Simulation summary

F4 Ge1 Zn1 [P2<sub>1</sub>] by DFT (r2SCAN) -> enthalpy of formation -2.37 eV per atom
Fe16Al4Ge3O32 [P1] by hybrid DFT (HSE06) -> enthalpy of formation -1.94 eV per atom
Be12 C5 Mg1 N2 [R-3m] by hybrid DFT (HSE06) -> computed bandgap 2.29 eV
Ag1 Ga1 S2 [Fd-3m] by DFT (r2SCAN) -> magnetic moment per atom 0.00 μB per atom
Ir1 O4 Sr1 [P-1] by DFT (r2SCAN) -> V/N 14.1 Å3/atom
AlO(NO3) [Pbca] by r²SCAN+rVV10 -> density ρ 2.76 g cm⁻³, decomposition energy ΔE<sub>d</sub> (compound minus competing phases) 9 meV per atom, cohesive energy 4.84 eV per atom
Cd1 K4 P2 Rb2 Te1 [R-3m] by hybrid DFT (HSE06) -> computed bandgap 1.56 eV
As2 Pt1 Y2 [P6<sub>3</sub>mc], compare: mixture by DFT-PBEsol -> volume calculated with the PBEsol functional 21.35 Å3/atom, PBEsol formation energy -1.366 eV per atom
KP3I4 [P-1] by r²SCAN+rVV10, without spin-orbit coupling, averaged at 300 K, over all directions -> average effective mass of holes 1.75 m_0
K1 O9 Os1 Sr2 Tc2 [I4/mmm] by hybrid DFT (HSE06) -> highest magnetic moment on any atom 1.57 μB, μ_0M_s 0.00 T
full-Heusler ScCo<sub>2</sub>Ge by DFT (r2SCAN) -> computed bandgap 0.00 eV
Co13 Fe2 [P-1] by DFT (r2SCAN) -> rigidity modulus 81 GPa, tensile modulus 214 GPa
BaSm2MnHPO2F2 [R3m], (11-20) surface by DFT (r2SCAN) -> surface energy γ 0.81 J/m2
Al1 Nb1 O4 [I4<sub>1</sub>md] by DFT (r2SCAN) -> enthalpy of formation -3.03 eV per atom
Ag1 Au3 Cs4 [Im-3m] by DFT (r2SCAN) -> computed smallest direct band-gap energy E<sub>g</sub>,dir 0.42 eV
Cl5 Ir1 Ni1 [C2/m] by r²SCAN+U+rVV10 -> density ρ 4.78 g cm⁻³, decomposition energy ΔE<sub>d</sub> (compound minus competing phases) 6 meV per atom